[r2SCAN+rVV10] Rh₂WO₇ [#4] (remark: the magnetic order is undecided): largest atomic moment = 0.40 μB, magnetisation = 0.17 T, size of the spin polarisation at Fermi level = 22 %, lead of parallel spins over the best other order = 0.0 meV per magnetic atom
[r²SCAN] Ti₅Mn₄Al [#83]: largest atomic moment = 1.81 μB, magnetisation = 0.22 T, size of the spin polarisation at Fermi level = 65 %
[r2SCAN+rVV10] CsRb3CaCr3Br6Cl6 [P4mm] (remark: the magnetic order is undecided): largest atomic moment = 3.58 μB, magnetisation = 0.25 T, size of the spin polarisation at Fermi level = 100 %, lead of parallel spins over the best other order = 0.0 meV per magnetic atom
[r2SCAN+rVV10] Gd2PdAuSe5 [C2/m] (remark: the magnetic order is undecided): largest atomic moment = 6.99 μB, magnetisation = 0.00 T, size of the spin polarisation at Fermi level = 3 %, lead of parallel spins over the best other order = -2 meV per magnetic atom
[r²SCAN] Ni₂NbSi [#194]: largest atomic moment = 0.44 μB, magnetisation = 0.29 T, size of the spin polarisation at Fermi level = 32 %, lead of parallel spins over the best other order = 7 meV per magnetic atom
[r2SCAN+U] Li3MnO4 [Pmn21] (remark: the magnetic order is undecided): largest atomic moment = 1.58 μB, magnetisation = 0.28 T, lead of parallel spins over the best other order = 0.0 meV per magnetic atom
[r2SCAN+U] NiGaO₃ [#33]: largest atomic moment = 1.04 μB, magnetisation = 0.24 T, lead of parallel spins over the best other order = 6 meV per magnetic atom
[r²SCAN] Cu2ZrRuO6 [P2/m]: largest atomic moment = 0.80 μB, magnetisation = 0.04 T, size of the spin polarisation at Fermi level = 17 %